First-principles data

- Na interstitial in a-Al2SiO5, total cell charge +1, mean over cells of the lowest-energy site: DFT-r2SCAN (remark: a learned potential made the glass) net Bader charge of Na 0.90 e, N↑ − N↓ 0 μ_B
- ZrN (space group Fm-3m, #225), sodium diffusion by exchange with a vacancy, substituting for Zr, as a complex with a vacant Zr site: DFT-r2SCAN Bader charge of Na in the lowest-energy configuration 0.82 e, local magnetic moment on Na in the most stable configuration 0.0 μ_B, ΔV_rel (ground state) -3.3 Å³, nearest sodium-nitrogen separation in the lowest-energy state 2.36 angstrom
- Na interstitial in a-Ru50Ta50, largest-void insertion with ionic relaxation, mean of the per-site values: DFT-r2SCAN (remark: a learned potential made the glass) Bader charge of Na at the transition state of the easiest hop 0.71 e, Bader volume of Na at the transition state of the easiest hop 6.9 Å³, magnetic moment on Na at the transition state for the lowest-energy-barrier hop 0.0 μ_B, nearest-neighbor distance of Na at the saddle point of the lowest-barrier hop 2.48 angstrom
- isolated Na atom on defective free-standing ML GaSe (one V_Se, upper face), relaxed adsorption geometry, approach from above: r2SCAN+rVV10 net Bader charge of Na 0.89 e, μ_Na (Hirshfeld) 0.01 μ_B, N↑ − N↓ 1 μ_B, shortest Na–Se distance d_min 2.97 angstrom, shortest Na–Ga distance d_min 3.18 angstrom
- Na interstitial in a-Ta36Si14N50, largest-void insertion with ionic relaxation, mean of the per-site values: DFT-r2SCAN (remark: a learned potential made the glass) Bader charge of Na at the transition state of the easiest hop 0.81 e, Bader volume of Na at the transition state of the easiest hop 6.9 Å³, magnetic moment on Na at the transition state for the lowest-energy-barrier hop 0.0 μ_B, nearest-neighbor distance of Na at the saddle point of the lowest-barrier hop 2.14 angstrom
- WSi2 (space group I4/mmm, #139), sodium diffusion by exchange with a vacancy, substituting for Si, as a complex with a vacant Si site: DFT-r2SCAN q_Bader(Na) at the transition state 0.72 e, m_Na at the TS 0.0 μ_B, saddle-point relaxation volume 6.2 Å³, minimum Na-Si distance at the transition state 2.58 angstrom, minimum Na-W distance at the transition state 2.70 angstrom
- one sodium atom on a suspended hexagonal BN single layer with one boron monovacancy, as adsorbed: r2SCAN+rVV10 net Bader charge of Na 0.89 e, μ_Na (Hirshfeld) 0.01 μ_B, N↑ − N↓ 2 μ_B, shortest Na–N distance d_min 2.31 angstrom
- sodium interstitial in hydrogenated SiCN glass, 39 at.% hydrogen, total cell charge +1, mean over cells of the lowest-energy site: DFT-r2SCAN (remark: the glass is a bond-switching model) net Bader charge of Na 0.90 e, N↑ − N↓ 0 μ_B
- Na single atom on a free-standing 1H-WS2 monolayer with a single O-for-S substitution in the top S layer, relaxed adsorption geometry, approach from above: r2SCAN+rVV10 net Bader charge of Na 0.92 e, shortest Na–O distance d_min 2.20 angstrom, shortest Na–S distance d_min 2.90 angstrom
- interstitial Na in a bond-switching model of normal-density amorphous SiO2, charge q = +1, average of all cells: DFT-r2SCAN (remark: the glass is a bond-switching model) Bader charge of Na at the start of migration 0.93 e, net spin moment at the initial site of the migration path 0 μ_B, distance from Na to its nearest atom at the start of migration 2.40 angstrom, E_strain(IS) of the amorphous host, migration 0.34 eV
- AlN (space group P63mc), interstitial Na at the I2 stacking fault on (0001), charge +1: DFT-r2SCAN Q_Bader(Na), lowest-energy fault site 0.75 e, nearest-neighbour distance of Na at the lowest-energy site in the fault 2.115 angstrom, Bader charge of Na far from the fault 0.76 e, nearest-neighbor distance of Na far from the fault 2.097 angstrom
- Na adatom on a free-standing 1H-MoTe2 monolayer with a V_Te2 column vacancy (top and bottom Te of the same column missing), as adsorbed: r2SCAN+rVV10 net Bader charge of Na 0.87 e, μ_Na (Hirshfeld) 0.00 μ_B, N↑ − N↓ 1 μ_B, shortest Na–Mo distance d_min 3.28 angstrom
- amorphous TiN with one Ti atom replaced by Na, site average: DFT-r2SCAN (remark: a learned potential made the glass) net Bader charge of Na 0.82 e, volume enclosed by the zero-flux surfaces around Na 7.0 Å³, Na magnetic moment 0.0 μ_B, shortest interatomic distance from Na 2.19 angstrom
- an extra Na atom in amorphous WO3, charge +1, mean over cells: DFT-r2SCAN (remark: a learned potential made the glass) Bader charge of Na at the transition state of migration 0.95 e, saddle-point net spin moment for migration 0 μ_B, distance between Na and the closest neighboring atom in the activated state of migration 2.25 angstrom, distortion energy of the amorphous matrix at the saddle point for migration 0.20 eV
- GaN (space group P6_3mc, #186), (0001) intrinsic stacking fault of type I2 with an Na interstitial, q = +1: DFT-r2SCAN Q_Bader(Na), lowest-energy fault site 0.77 e, nearest-neighbour distance of Na at the lowest-energy site in the fault 2.02 angstrom, Bader charge of Na far from the fault 0.79 e, nearest-neighbor distance of Na far from the fault 2.131 angstrom
- NaCl (space group Fm-3m, #225): DFT-r2SCAN Bader charge of Na (on the site beside 6 Cl) 0.88 e, Bader charge of Cl (on the site beside 6 Na) -0.88 e
- an extra Na atom in organosilicate glass (SiCOH) with two methyl groups to three Si, charge +1, mean over cells: DFT-r2SCAN (remark: the glass is a bond-switching model) Bader charge of Na at the transition state of migration 0.90 e, saddle-point net spin moment for migration 0 μ_B, distance between Na and the closest neighboring atom in the activated state of migration 2.18 angstrom, distortion energy of the amorphous matrix at the saddle point for migration 0.60 eV
- NiAl (space group Pm-3m, #221), sodium diffusion by exchange with a vacancy, substituting for Al, as a complex with a vacant Al site: DFT-r2SCAN q_Bader(Na) at the transition state 0.74 e, m_Na at the TS 0.0 μ_B, saddle-point relaxation volume 5.7 Å³, minimum Na-Ni distance at the transition state 2.54 angstrom, minimum Na-Al distance at the transition state 2.83 angstrom
- amorphous SiO2 (densified) containing one interstitial Na atom, charge q = +1, average of all cells: DFT-r2SCAN (remark: the glass is a bond-switching model) Bader charge of Na at the transition state of migration 0.90 e, saddle-point net spin moment for migration 0 μ_B, distance between Na and the closest neighboring atom in the activated state of migration 2.12 angstrom, distortion energy of the amorphous matrix at the saddle point for migration 0.68 eV
- one Na atom on a free-standing 1H-MoS2 sheet with a MoS3 vacancy complex cut from the top side, three S neighbours of the missing Mo being absent, relaxed adsorption geometry, approach from above: r2SCAN+rVV10 net Bader charge of Na 0.89 e, μ_Na (Hirshfeld) 0.01 μ_B, N↑ − N↓ 1 μ_B, shortest Na–S distance d_min 2.95 angstrom, shortest Na–Mo distance d_min 3.25 angstrom
- NiSi (space group Pnma, #62), sodium diffusion by exchange with a vacancy, Si-substitutional, in a pair with V_Si, axes chosen so that c > a > b: DFT-r2SCAN Bader charge of Na in the lowest-energy configuration 0.76 e, local magnetic moment on Na in the most stable configuration 0.0 μ_B, ΔV_rel (ground state) -1.2 Å³, nearest sodium-nickel separation in the lowest-energy state 2.48 angstrom, nearest sodium-silicon separation in the lowest-energy state 2.72 angstrom
- ZnO (space group P6_3mc, #186), Na substituting for Zn at the I2 intrinsic stacking fault on (0001), q = -1: DFT-r2SCAN QTAIM charge of Na in the site adjacent to the fault plane 0.85 e, d_NN(Na), site closest to fault plane 2.181 angstrom, Bader charge of Na far from the fault 0.86 e, nearest-neighbor distance of Na far from the fault 2.178 angstrom
- Na interstitial in a-Y2O3, total cell charge +1, mean over cells of the lowest-energy site: DFT-r2SCAN (remark: a learned potential made the glass) net Bader charge of Na 0.85 e, N↑ − N↓ 0 μ_B
- W (space group Im-3m, #229), sodium on a lattice site (Na_W): DFT-r2SCAN Na Bader charge 0.72 e, local magnetic moment on Na 0.0 μ_B, V_rel 1.5 Å³, closest Na-W contact 2.79 angstrom